According to r2SCAN+U shifted to the HSE06 gap, SrNiCo2F8 in P2/m has a refractive index at 589 nm (at 20° from a) of 1.51, a refractive index at 589 nm (at 21° from c) of 1.53 and a refractive index at 589 nm (along b) of 1.54.